Sn4CuPd2 (R-3m) by MACE-MPA-0 (machine-learned potential) => lowest optical phonon at the zone centre (negative if imaginary) 46.37 cm⁻¹
AlB5N6 (P3m1) by GGA-PBEsol => lowest optical phonon at the zone centre (negative if imaginary) 153.8 cm⁻¹, mean lattice thermal conductivity at 300 K 226.7 W/(m K), lattice thermal conductivity across the c axis at 300 K 295.0 W/(m K), mean lattice thermal conductivity at 300 K with a single isotope of each element 281.5 W/(m K)
TiNb2Mn3 (P4/mmm), +1% uniaxial strain along [100], other dimensions held by SevenNet-l3i5 (machine-learned potential) => lowest optical phonon at the zone centre (negative if imaginary) 78.53 cm⁻¹
Nb2V3Al (R-3m), -1.2% biaxial strain in the (11-20) plane by r²SCAN => lowest optical phonon at the zone centre (negative if imaginary) 141.2 cm⁻¹
CuNi5 (P4/mmm), constrained to the Ni5Ag lattice by r²SCAN => lowest optical phonon at the zone centre (negative if imaginary) 94.29 cm⁻¹
Cd4Mg2S3Se3 (P3m1), P = 4.5 GPa by r²SCAN => lowest optical phonon at the zone centre (negative if imaginary) 20.11 cm⁻¹, mean electronic relative permittivity 5.170, long-wavelength refractive index (mean over directions) 2.274
Cd3AsClI2 (Pm), constrained to the Cd3SbClI2 lattice by GGA-PBEsol => lowest optical phonon at the zone centre (negative if imaginary) 26.45 cm⁻¹
ZnRh2Ge (P4/mmm) by HSE => lowest optical phonon at the zone centre (negative if imaginary) 90.95 cm⁻¹
Ca2SnGeS4 (P2/m) by GGA-PBEsol => lowest optical phonon at the zone centre (negative if imaginary) -35.46 cm⁻¹
InZn2AgO4 (I-42m), uniaxial [110] strain of -3% by PET-MAD-S 1.6 (machine-learned potential) => lowest optical phonon at the zone centre (negative if imaginary) 50.20 cm⁻¹
MoWO6 (R3m), P = 8 GPa by revPBE0 => lowest optical phonon at the zone centre (negative if imaginary) -99.87 cm⁻¹
AgNCO (Cmcm), (010) in-plane biaxial strain of +1.6% by r²SCAN+D3(BJ) => lowest optical phonon at the zone centre (negative if imaginary) 24.29 cm⁻¹
NbZrAs2 (P-6m2) by PET-OMat-S (machine-learned potential) => lowest optical phonon at the zone centre (negative if imaginary) 90.66 cm⁻¹
kotulskite (PdTe), uniaxial [0001] strain of -1.5% by PET-OMat-S (machine-learned potential) => lowest optical phonon at the zone centre (negative if imaginary) 65.01 cm⁻¹
CaPdO3 (P6322) by GGA-PBEsol => lowest optical phonon at the zone centre (negative if imaginary) 103.3 cm⁻¹, mean electronic relative permittivity 5.497, mean lattice thermal conductivity at 300 K 18.93 W/(m K), lattice thermal conductivity across the c axis at 300 K 5.949 W/(m K), lattice thermal conductivity along the c axis at 300 K 44.88 W/(m K), mean lattice thermal conductivity at 300 K with a single isotope of each element 19.47 W/(m K)
IrLaH6 (R-3m), (11-20) in-plane biaxial strain of -1.2% by r²SCAN+D3(BJ) => lowest optical phonon at the zone centre (negative if imaginary) 78.88 cm⁻¹, mean electronic relative permittivity 6.319, long-wavelength refractive index (mean over directions) 2.514